Calculated properties

Eu3Se2O6Cl2 (C2, No. 5) | r²SCAN shifted to the HSE06 gap | calculated blueshift of the absorption onset from the bandgap 0.04 eV | direct absorption edge (α = 10 μm⁻¹) 2.66 eV | coefficient of direct absorption for 589 nm light 0.00 per μm | maximum theoretical PV efficiency for a 0.5-micrometer-thick absorber (direct absorption only) 11.9 %